With LDA on r2SCAN+rVV10 geometries, we obtain for a t-HfO$_2$ (101) slab in vacuum (P42/nmc, 6 cation layers) (indexed on a 3.6 × 3.6 × 5.2 Å cell, with 2 H2O taken up on each face, doped with 2 Al for Hf and 1 O vacancy per 45 Å² cell, dopants in the outermost cation layer at the face with the lower vacuum level before doping) (remark: the same calculation in r2SCAN+rVV10 missed its lab check; includes the doped film's leaving its phase) an energy of segregation from the centre of the film (negative if exothermic) of -0.292 eV per Al.